Re2OBr8 [P-1]; r²SCAN+rVV10; Bader volume averaged over Re sites: 13.6 Å^3; Bader volume averaged over O sites: 12.3 Å^3; Bader volume averaged over Br sites: 33.2 Å^3
orthorhombic C7H10N2O [No. 29]; r²SCAN+rVV10; Bader volume averaged over C sites: 9.4 Å^3; Bader volume averaged over H sites: 5.4 Å^3; Bader volume averaged over O sites: 16.1 Å^3; Bader volume averaged over N sites: 13.7 Å^3
monoclinic GaZrBr7 [No. 7]; r²SCAN+rVV10; Bader volume averaged over Ga sites: 12.7 Å^3; Bader volume averaged over Zr sites: 13.3 Å^3; Bader volume averaged over Br sites: 38.1 Å^3
Cs3LiCo2Br8 [P-3m1]; r²SCAN+U+rVV10; Bader volume averaged over Cs sites: 39.4 Å^3; Bader volume averaged over Li sites: 4.0 Å^3; Bader volume averaged over Co sites: 13.8 Å^3; Bader volume averaged over Br sites: 41.2 Å^3